## Co₅Al₆ (C2/m), Cd_Al (12-fold site), 1 out of 18
rev-vdW-DF2 results
D(E) averaged from about 0.4 eV below to about 0.4 eV above EF: 0.482 states/eV per atom

## TaNb₂N₃ (P-3m1), Bi_Nb (site 1 of 2), 1 out of 16
SG4 results
substitution energy: 6.51 eV